First-principles data

CsCO2N5 in C2/c
functional: r2SCAN shifted to the HSE06 gap
direct optical absorption onset E_onset at 1 μm⁻¹: 4.30 eV
computed offset of the absorption onset above the band gap: 0.03 eV
direct optical absorption onset E_onset at 10 μm⁻¹: 4.35 eV
direct absorption coefficient at 589 nm: 0.00 per μm
maximum theoretical PV efficiency for a 0.5-micrometer-thick absorber (direct absorption only): 0.0 %

RbScSnI6 in P312
functional: r2SCAN+rVV10 shifted to the HSE06 gap
direct optical absorption onset E_onset at 1 μm⁻¹: 2.97 eV
computed offset of the absorption onset above the band gap: 0.06 eV
direct optical absorption onset E_onset at 10 μm⁻¹: 2.97 eV
direct absorption coefficient at 589 nm: 0.00 per μm
maximum theoretical PV efficiency for a 0.5-micrometer-thick absorber (direct absorption only): 4.0 %